YAu$_{2}$Al$_{4}$ [Pnma] was studied in r²SCAN, where its D(E$_{F}$) equals 0.23 per eV per atom.